{"formula": "triclinic CsSrBr3 (cesium strontium bromide)", "sg": "P1", "xc": "PET-OMat-S (machine-learned potential)", "V/N [Å^3/atom]": 44.1}
{"formula": "cubic Cs2PbSnBr6", "sg": "Fm-3m", "case": "[001] axis strained uniaxially by -0.8%", "xc": "DFT-r2SCAN", "calculated Eg [eV]": 1.26}
{"formula": "Mn5Ni10In4Sb", "sg": "R-3m", "xc": "DFT-PBE", "maximum local spin moment [Bohr magnetons]": 3.580}
{"formula": "monoclinic Ta2Nb2TiN5", "sg": "C2/m", "xc": "DFT-PBEsol", "electronic density of states near the Fermi level (within about 0.2 eV) [states/eV per atom]": 0.402}
{"formula": "tetragonal CoPtAgAl", "sg": "P4mm", "xc": "DFT-PBE", "electronic density of states near the Fermi level (within about 0.2 eV) [states/eV per atom]": 0.902, "average electron speed at the Fermi level [10⁵ m/s]": 2.747, "spin polarization P close to the Fermi level [%]": -55.33, "G_Hill [GPa]": 31.38, "E_VRH [GPa]": 87.20, "elastic stiffness constant C11 [GPa]": 218.5}
{"formula": "hexagonal Li5AgTe3", "sg": "P-62m", "xc": "PET-OMAD-S (machine-learned potential)", "ΔHf [eV/atom]": -0.66}
{"formula": "tetragonal CsLaSb2O7", "sg": "P4/mmm", "xc": "r2SCAN+rVV10", "remark": "doubtful: it includes the strain energy of another functional's geometry", "ΔHf [eV/atom]": -2.23}
{"formula": "AlTiGeN", "sg": "P-6m2", "case": "at 3 GPa", "xc": "rev-vdW-DF2", "remark": "doubtful", "electronic density of states near the Fermi level (within about 0.2 eV) [states/eV per atom]": 0.311}
{"formula": "hexagonal InMnO3", "sg": "P6_3/mmc", "case": "ferromagnetic", "xc": "DFT-PBEsol", "V/N [Å^3/atom]": 11.5}
{"formula": "hexagonal KMo3S3", "sg": "P6_3/m", "case": "(0001) biaxial strain, ε = -1.5%", "xc": "PET-OMAD-S+D3(BJ) (machine-learned potential)", "strain energy per atom [meV atom⁻¹]": 2.114, "mean in-plane stress σ∥ (positive = tensile) [GPa]": -1.258}
{"formula": "cubic trilithium bismuthide", "xc": "DFT-PBEsol", "a-axis length [Å]": 6.645, "density [g/cm3]": 5.202, "mean nearest-neighbour (NN) spacing [Å]": 2.877, "shortest center-to-vertex distance in the Li coordination polyhedron [Å]": 2.877, "longest center-to-vertex distance in the Li coordination polyhedron [Å]": 2.877, "experimental value": "a = 6.721 Å (cubic BiF3 type), density = 5.03 g/cm³ (cubic, X-ray)"}
{"formula": "B2 AuMn", "xc": "DFT-PBEsol", "remark": "not the ground state", "elastic stiffness constant C11 [GPa]": 150.2, "elastic stiffness constant C12 [GPa]": 125.4, "elastic stiffness constant C44 [GPa]": 77.20, "ν (Hill average)": 0.370, "longitudinal sound speed in the polycrystalline material [km/s]": 3.747, "polycrystalline shear wave velocity [km/s]": 1.704}
{"formula": "Mo2ReS3Se3", "case": "freestanding sheet, biaxial strain ε∥ = -1%", "xc": "DFT-PBE", "calculated Eg [eV]": 0.00}
{"formula": "trigonal Ga3P2As", "sg": "P3m1", "case": "(0001) biaxial strain, ε = +0.8%", "xc": "DFT-PBEsol", "a-axis length [Å]": 3.928, "length of lattice vector c [Å]": 9.509, "density [g/cm3]": 4.523, "mean nearest-neighbour (NN) spacing [Å]": 2.373, "shortest center-to-vertex distance in the P coordination polyhedron [Å]": 2.353, "longest center-to-vertex distance in the P coordination polyhedron [Å]": 2.389}
{"formula": "cubic SrEu3O4", "sg": "Pm-3m", "xc": "DFT-PBE", "elastic stiffness constant C44 [GPa]": 56.02, "maximum local spin moment [Bohr magnetons]": 6.597, "ν (Hill average)": 0.227, "longitudinal sound speed in the polycrystalline material [km/s]": 4.788, "polycrystalline shear wave velocity [km/s]": 2.845, "Debye temperature derived from elastic moduli [K]": 368.0}
{"formula": "hexagonal Co2CO", "sg": "P-6m2", "xc": "MS2", "magnetization M [μB/atom]": 0.54}
{"formula": "monoclinic Al2Zr2O7", "sg": "C2/m", "xc": "DFT-r2SCAN", "directionally averaged hole effective mass (harmonic mean) [mₑ]": 1.654}
{"formula": "HfW2TiSi4", "sg": "Pm", "case": "-1% biaxial strain in the (001) plane", "xc": "DFT-PBEsol", "electronic density of states near the Fermi level (within about 0.2 eV) [states/eV per atom]": 0.380, "strain energy per atom [meV atom⁻¹]": 3.396, "mean in-plane stress σ∥ (positive = tensile) [GPa]": -3.397}
{"formula": "cubic PdNi", "sg": "Pm-3m", "xc": "DFT-PBEsol", "electronic density of states near the Fermi level (within about 0.2 eV) [states/eV per atom]": 1.522, "average electron speed at the Fermi level [10⁵ m/s]": 2.777, "spin polarization P close to the Fermi level [%]": -64.51, "maximum local spin moment [Bohr magnetons]": 0.817}
{"formula": "tetragonal ordered AlAs0.5Sb0.5", "sg": "P-4m2", "xc": "PET-MAD-S 1.6 (machine-learned potential)", "B0 [GPa]": 58}
{"formula": "tetragonal ZnIn2Te4 (zinc indium telluride)", "sg": "I-4", "xc": "PET-MAD-S 1.6 (machine-learned potential)", "V/N [Å^3/atom]": 34.2}
{"formula": "rhombohedral YTlO3", "sg": "R32", "xc": "DFT-r2SCAN", "calculated smallest direct gap [eV]": 1.751}
{"formula": "2H-vanadium(IV) telluride", "xc": "DFT-PBE", "DOS at EF [states/eV per atom]": 0.325, "spin polarization P close to the Fermi level [%]": -45.56, "maximum local spin moment [Bohr magnetons]": 0.850}
{"formula": "rhombohedral InGaPSb", "sg": "R3m", "xc": "DFT-PBEsol", "V/N [Å^3/atom]": 26.9}
{"formula": "AlB5Sb6", "sg": "P-62m", "xc": "PBE+D3(BJ)", "ΔHf [eV/atom]": 0.86}
{"formula": "RbCaF3", "sg": "Pm-3m", "xc": "DFT (LDA)", "lowest zone-center optical phonon frequency (negative if imaginary) [cm⁻¹]": 56.83}
{"formula": "L12 TiCo3", "sg": "Pm-3m", "xc": "PW91", "magnetization M [μB/atom]": 0.00}
{"formula": "trigonal K2PtC2", "sg": "P-3m1", "xc": "MACE-MPA-0 (machine-learned potential)", "ΔHf [eV/atom]": -0.16}
{"formula": "cubic Al3BN4", "sg": "P-43m", "xc": "DFT-PBE", "ΔHf [eV/atom]": -1.13}
{"formula": "Bi2ScSbSe2Te4", "case": "sheet", "xc": "DFT-PBE", "remark": "doubtful", "E_vac − E_CBM [eV]": 4.54}
{"formula": "trigonal Ge3Br2I4", "sg": "P-3m1", "case": "(0001) biaxial strain, ε = -1%", "xc": "rev-vdW-DF2", "a-axis length [Å]": 4.129, "length of lattice vector c [Å]": 20.32, "density [g/cm3]": 4.901, "mean nearest-neighbour (NN) spacing [Å]": 2.950, "shortest center-to-vertex distance in the Ge coordination polyhedron [Å]": 2.855, "longest center-to-vertex distance in the Ge coordination polyhedron [Å]": 2.998}
{"formula": "monoclinic ordered In0.75Al0.25N", "sg": "Pm", "xc": "DFT-r2SCAN", "conduction-band effective mass [mₑ]": 0.11}